Calculated properties

Crystal	Space group	Functional	Strongest infrared line [cm-1]	Strongest infrared line's intensity [km/mol]	Total infrared intensity [km/mol]	Highest polar longitudinal frequency [cm-1]
Ba₂MgSe₃	Pnma	r2SCAN+rVV10 and r2SCAN	254	247	1320	313
chalcopyrite AgGaSe₂	-	r2SCAN	237	377	668	263
perovskite GdTiO₃	-	PBEsol+U	359	785	4873	649
Mg₂VO₄	I4₁/amd	PBEsol+U	361	2485	6179	815
CaGa2P2	P63/mmc	r2SCAN	302	1646	2635	361
Mn₃OF₅	C2/m	r2SCAN+U and HSE06	293	487	2766	627
insoluble anhydrite (CaSO₄)	-	r2SCAN	1089	934	3594	1240
MgTi₂O₂(PO₄)₂	P2₁/c	r2SCAN	697	3605	19455	1219
BiGa₂OF₇	Imm2	r2SCAN	451	939	4190	717
LaTiNbO6	C2	r2SCAN	315	1685	12453	799
Ba2ScWO6	R-3m	r2SCAN+U and HSE06	235	3366	13194	666
BaVO₂(PO₄)	P2₁/c	r2SCAN	913	1187	7644	1153
Cd2Zn2Te3Se	C2	r2SCAN+rVV10 and r2SCAN	171	276	1152	219
MnScInF₆	P312	r2SCAN+U and HSE06	333	872	2977	540
NiCr2GeO6	R3	r2SCAN+U and HSE06	519	3585	7390	733
La₂ZnNiO₆	C2/m	r2SCAN+U	586	1176	8087	660
ZnAl2Se3S	P1	r2SCAN	332	506	2354	458
Cs₃Re₃S₄I₄	Fm3̄m	r2SCAN+rVV10 and r2SCAN	402	128	429	403
Ti₂O₂F₃	Cc	r2SCAN+U and HSE06	614	637	7411	831
La₃UO₆Cl₃	P6₃/m	r2SCAN	503	2352	9960	589
NaFe(SeO4)2	C2/m	r2SCAN+U and HSE06	770	1961	7389	996
FeV₃O₈	Cm	r2SCAN+U and HSE06	471	3571	16112	1004
SiO₂	P2₁/c	r2SCAN	1087	575	2459	1255
fergusonite HoNbO₄	-	r2SCAN	586	1519	6417	845